When a free-standing (110) slab of tetragonal (P42/nmc) HfO2 with 4 cation layers (2 adsorbed H2O per face per 26 Å² surface unit cell, indices based on a 3.6 × 3.6 × 5.2 Å unit cell) is calculated with HSE06 on r²SCAN+rVV10 geometries (remark: not checked against measurements; sensitive to the arrangement of H; the k-mesh can miss a band edge), the ionisation energy (mean of both faces) is 6.60 eV, the electron affinity (mean of both faces) is 0.71 eV and the theoretical band gap (counting any surface states) is 5.88 eV. We ran HSE06 on r²SCAN+rVV10 geometries on a free-standing (001) slab of tetragonal (P42/nmc) Hf0.5Zr0.5O2 with 6 cation layers (indexed using lattice parameters 3.6, 3.6 and 5.2 Å, alternating planes of hafnium and zirconium, uptake of 1 H2O per 26 Å² cell on each face) (remark: not checked against measurements; the film left that phase as it relaxed, and what it became depends on the search; sensitive to the arrangement of H; the k-mesh can miss a band edge) and found that its ionisation energy (face with the higher vacuum level) is 7.86 eV, its ionisation energy (face with the lower vacuum level) is 7.65 eV, its electron affinity (face with the higher vacuum level) is 2.34 eV, its electron affinity (face with the lower vacuum level) is 2.13 eV and its theoretical band gap (counting any surface states) is 5.52 eV. We ran r²SCAN+rVV10 on a slab model of the orthorhombic Pca21 ZrO2 (111) surface (free-standing, 5 cation layers) (c as the polar axis, uptake of 1 HCl per surface in a 46 Å² cell) (remark: the same calculation in HSE06 missed its lab check; it may have no barrier to the lower form; sensitive to the arrangement of H; only metastable; the k-mesh can miss a band edge) and found that its ionisation energy (from the bulk band edge, polarization's positive face) is 6.44 eV and its ionisation energy (from the bulk band edge, polarization's negative face) is 8.95 eV. When a freestanding (001)-oriented rutile TiO2 (P42/mnm) film 3 cation layers thick (bare slab, symmetry preserved) is calculated with one-shot HSE06 on r²SCAN+rVV10 orbitals and geometries (remark: this method missed its lab check; keeps its phase only while its symmetry is held; the k-mesh can miss a band edge), the ionisation energy (from the bulk band edge, mean of both faces) is 6.50 eV. We ran HSE06 on r²SCAN+rVV10 geometries on a (100) slab in vacuum with 6 cation layers cleaved from bulk θ-Al2O3 (space group C2/m) (indices referred to a 11.8 × 2.9 × 5.6 Å cell, in-plane lattice parameters optimized, as-cut areas used, clean surfaces) (remark: this method missed its lab check; the k-mesh can miss a band edge) and found that its ionisation energy (from the bulk band edge, mean of both faces) is 7.82 eV. We ran one-shot HSE06 on r²SCAN+rVV10 orbitals and geometries on a free-standing (001) film of 6 cation layers cut from β (C2/m) Ga2O3 (indexed on a 12.2 × 3.0 × 5.8 Å cell, 2×1 cell, with 2 NH3 taken up on each face per 37 Å² cell) (remark: this method missed its lab check; sensitive to the arrangement of H; the k-mesh can miss a band edge) and found that its ionisation energy (from the bulk band edge, face with the higher vacuum level) is 7.37 eV and its ionisation energy (from the bulk band edge, face with the lower vacuum level) is 6.94 eV. When a free-standing (01-11) film of 8 cation layers cut from hexagonal (P-3m1) La2O3 (indexed on a 3.9 × 3.9 × 6.1 Å cell, bare) is calculated with r²SCAN+rVV10 (remark: the same calculation in HSE06 missed its lab check; the k-mesh can miss a band edge), the ionisation energy (from the bulk band edge, mean of both faces) is 5.25 eV.